| Formula | Symmetry | System | Method | Result |
|---|---|---|---|---|
| Sc₂Mo | I4/mmm | - | r2SCAN meta-GGA | crystal density 4.90 g cm⁻³; cohesive energy 4.36 eV atom⁻¹; density of states at the Fermi energy 1.259 per eV per atom |
| Ca₅Ga₂As₆ | Pbam | gap: HSE06, wavelength: 1100, thickness: 500 | r2SCAN meta-GGA | computed Kane energy E_P of the lowest direct interband transition 0.01 eV |